GaSb (F-43m) (on the lattice of InSb) was studied in PBEsol, where its bulk modulus equals 17 GPa. As measured, unstrained GaSb (4-coordinated, F-43m) has a bulk modulus of 56.1 GPa.